DFT results

TaZrC2 [Pmmn] by DFT (PBEsol) -> density of states within about 0.2 eV of the Fermi energy 0.277 states/eV per atom
La3PS2 [Immm] by MS1 -> density of states within about 0.2 eV of the Fermi energy 0.413 states/eV per atom
TaWRu4Ag2 [C2/m], constrained to the TaWRu4Ir2 lattice by DFT (r2SCAN) -> density of states within about 0.2 eV of the Fermi energy 0.687 states/eV per atom
NiTiAl2 [P3m1] by OFR2 -> density of states within about 0.2 eV of the Fermi energy 0.693 states/eV per atom, mean Fermi speed 2.400 10⁵ m/s
Sr2Pd3In [R-3m], constrained to the Ca2Pd3In lattice by r2SCAN+D3(BJ)-ATM -> density of states within about 0.2 eV of the Fermi energy 0.388 states/eV per atom
Hf3Fe2Ni [P4/mmm], +1% uniaxial strain along [100] by DFT (r2SCAN) -> density of states within about 0.2 eV of the Fermi energy 0.765 states/eV per atom, strain energy Es 1.205 meV/atom, applied uniaxial stress (σ > 0 for tension) 2.396 GPa
ordered Hf0.25Zr0.75B [Cm] by DFT (r2SCAN) -> density of states within about 0.2 eV of the Fermi energy 0.629 states/eV per atom
NiAlGe [F-43m] by HSEsol -> density of states within about 0.2 eV of the Fermi energy 0.266 states/eV per atom, mean Fermi speed 11.33 10⁵ m/s
Sr2IrRhIn4 [Amm2] by HSEsol -> density of states within about 0.2 eV of the Fermi energy 0.405 states/eV per atom
RhCuAl2 [P4/mmm] by WC -> density of states within about 0.2 eV of the Fermi energy 0.292 states/eV per atom, mean Fermi speed 7.329 10⁵ m/s
Zr3Rh2In3 [P-62m] by DFT (r2SCAN) -> density of states within about 0.2 eV of the Fermi energy 0.402 states/eV per atom
LaScSe2 [R-3m] by HISS -> density of states within about 0.2 eV of the Fermi energy 0.392 states/eV per atom, mean Fermi speed 6.847 10⁵ m/s
ordered Ga0.6Al0.4Bi [I-4m2] by DFT (PBEsol) -> density of states within about 0.2 eV of the Fermi energy 0.074 states/eV per atom
W8Hg [I4/mmm] by DFT (PBEsol) -> density of states within about 0.2 eV of the Fermi energy 0.759 states/eV per atom, G_VRH 86.47 GPa, VRH Young's modulus 235.1 GPa, elastic tensor component C11 331.4 GPa, elastic tensor component C12 279.3 GPa, elastic tensor component C13 207.1 GPa
Sc2ZrN2 [Immm] by DFT (r2SCAN) -> density of states within about 0.2 eV of the Fermi energy 0.505 states/eV per atom, ħω_p (directional average) 4.079 eV, mean ρ0 × λ over crystal directions 13.61 10⁻¹⁶ Ω m²
In4SnSb [P4mm] by OFR2 -> density of states within about 0.2 eV of the Fermi energy 0.469 states/eV per atom